Calculated properties

Zn2(acetylenedicarboxylate)(fumarate)(dabco) | PBE-D3 | CF₄ binding energy 20.2 kJ mol⁻¹ | NF₃ binding energy 17.5 kJ mol⁻¹ | largest cavity diameter (LCD) 6.76 Å | restricting pore diameter 5.7 Å
Mg2(difluoroterephthalate)(difluoroterephthalate)(tetrazine) | The DFT code (rVV10) | CF₄ binding energy 26.5 kJ mol⁻¹ | CHF₃ binding energy 37.7 kJ mol⁻¹ | largest cavity diameter (LCD) 9.01 Å | restricting pore diameter 7.3 Å
[Rh₂(fum)₂(tz)] (fum = fumarate, tz = tetrazine) | r2SCAN-D4 | CF₄ binding energy 23.7 kJ mol⁻¹ | NF₃ binding energy 21.3 kJ mol⁻¹ | largest cavity diameter (LCD) 6.94 Å | restricting pore diameter 5.3 Å